r2SCAN+rVV10 gives the ligand transfer F* + AlCl(CH3)2 → CH3* + AlFCl(CH3), which hands CH3 to a top Li atom (originally bonded to 5 F) on LiF(100) (cell area 1.18 nm²) a Bader charge of the reacting Li atom at the transition state of 0.91 e, a Bader charge of the reacting F atom at the transition state of -0.95 e, a Bader charge of the reacting Al atom at the transition state of 2.49 e and a Bader charge of the reacting C atom at the transition state of -0.61 e.